crystal & system & theory & remark & result \\
\hline
OH-terminated α-cristobalite SiO$_{2}$(101) bearing 4.9 single Si–OH groups per square nanometer & C atom (in C4H12NOSi; bonded to 3 H and Si) of the adsorbed product of the step O-SiMe2(NMe2)* + N2O → O-SiMe(NMe2)(OMe)* + N2 (earlier: SiMe2(NMe2)2 binds at O-H and loses NMe2 as HNMe2), at a coverage of 0.61/nm² & HSE06 ΔSCF on r2SCAN+rVV10 geometries & not checked against measurements; the product may have lower forms & core-level C 1s binding-energy shift (relative to C bonded to 3 H and Si in gaseous SiMe2(NMe2)2) 0.83 eV \\
lone silver atom on a free-standing one-layer 1T-ZrS$_{2}$ membrane with two S vacancies, one in each face and as near each other as possible & - & rev-vdW-DF2 on r2SCAN+rVV10 geometries & not checked against measurements; the empty opening is metastable & barrier to pass through the sheet from where it lands 1.30 eV \\